Simulation summary

| Crystal | Symmetry | Theory | Remark | Relative total energy (Pnma phase taken as zero) [meV atom⁻¹] |
|---|---|---|---|---|
| dicalcium silicate | No. 186 | SevenNet-0 (machine-learned potential) | - | 230.7 |
| B20 NiSi | P213 | LAK | doubtful: it includes the strain energy of another functional's geometry | 67.72 |